Calculations on Ba$_{2}$TeO$_{5}$ in C2/c, No. 15 with PW91 yield a computed energy band gap of 2.52 eV.